Computed values

HSE12 run on HfSn2SiO8 in No. 119 finished: theoretical max. energy gap near EF = 4.735 eV, theoretical energy separation between the highest filled and lowest empty states = 4.735 eV